P-doped amorphous SiO2 (PSG) with eight Si atoms for every P atom (simulation cell Si32P4O74), one NO molecule, diffusion-path bottleneck for a single cell, surrounding ring of 9 Si, 1 P and 10 O, nearest atom of the undisturbed glass 2.04 Å from the centre, closest gas–glass pair N–O at 2.55 Å, evaluated at the transition state by r2SCAN+rVV10 (remark: the glass is a bond-switching model; the search can miss sites where the gas takes an electron or reacts) => ω_harm of the guest (highest mode, fixed host) 1940 cm-1, harmonic vibrational frequency of the guest's 2nd highest mode with the glass atoms frozen 300 cm-1, 3rd highest harmonic frequency of the guest (host atoms fixed) 240 cm-1, 4th highest harmonic normal-mode frequency of the gas species with the glass network fixed 190 cm-1, 5th highest harmonic normal-mode frequency of the gas species with the glass network fixed 160 cm-1
pseudomorphic V on fcc Co(100) by rev-vdW-DF2 (remark: the same calculation in r2SCAN+rVV10 missed its lab check on wetting) => energy change per atom on transferring metal from its unstrained bulk to monolayer 1 (negative when it wets) 0.09 eV, ΔE per atom for adding monolayer 2 from unstrained bulk metal -0.15 eV, ΔE per atom for adding monolayer 3 from unstrained bulk metal 0.14 eV, Δγ for the first monolayer, bulk-metal reference 0.24 J/m2, E_buried − E_overlayer per film atom, for the first monolayer under the top substrate layer -0.27 eV
amorphous InGaZnO4 (cooled at 3 K/ps), In atom (bonded to 5 O; 3.41 Å from the defect) at an O vacancy (charge +2; the missing O was bonded to 1 In and 2 Ga; nearest metals Ga at 2.4 Å, Zn at 2.7 Å, Ga at 2.7 Å, In at 2.8 Å and Zn at 2.8 Å) by HSE06 on r2SCAN geometries (remark: such values missed their lab check, which had only other elements; a learned potential made the glass) => C_Q (e²qQ/h) of ¹¹⁵In 116 MHz
HF adsorbed on Mo/N-terminated β-Mo2N(001) by rev-vdW-DF2 => ΔE_ZPE,ads 0.01 eV, q_ads (Bader) -0.18 e, work-function difference between the surface with and without the adsorbate, one adsorbate per 1.08 nm² 0.14 eV, harmonic ν_max of the adsorbate 2769 cm-1
WF(NH2)⁻ + F dissociation channel of electron attachment to an isolated WF2(NH2) molecule by CCSD(T)//ωB97X-D3(BJ) (remark: not checked against measurements; a ground state's spin is unsure) => minimum energy thermochemically required for the reaction at 0 K 4.79 eV
gas-phase dissociative electron attachment e⁻ + Mo(NtBu)2Cl → Mo(NtBu)Cl + NtBu⁻ by PBE0-D3(BJ)//ωB97X-D3(BJ) (remark: not checked against measurements) => minimum energy thermochemically required for the reaction at 0 K 4.08 eV
process ZrH3(g) + e⁻ → ZrH2(g) + H⁺(g) + 2e⁻ by ωB97M-V//ωB97X-D3(BJ) (remark: not checked against measurements) => minimum energy thermochemically required for the reaction at 0 K 16.57 eV
indium-doped wurtzite Al0.75Sc0.25N (12.5% of cation sites), σ = 0, single SQS configuration, Al30Sc12In6N48 by LDA (remark: the same calculation in HSE06 missed its lab check) => theoretical energy gap (counting any defect levels) 3.1 eV